Calculated properties

α-Al2O3 [R-3c, #167], bromine dopant on an oxygen site, charge +1, atom: Al with 5 O at 1.75 to 2.10 Å and 1 Br at 2.31 Å, 2.3 Å from the defect by r2SCAN ΔSCF (remark: such values missed their lab check, which had only other elements) → Al 2p binding energy shift with respect to the pristine bulk 0.59 eV, initial-state Al 2p binding-energy shift with respect to the pristine crystal 0.73 eV, core-hole screening component of the aluminum 2p XPS chemical shift vs. the defect-free crystal -0.14 eV
w-AlN, boron dopant on an aluminum site next to the nitrogen self-interstitial, charge +3, atom: Al with 4 N at 1.83 to 2.31 Å, 3.1 Å from the defect by PBEsol ΔSCF on r2SCAN geometries (remark: such values missed their lab check, which had only other elements) → Al 2p binding energy shift with respect to the pristine bulk 1.98 eV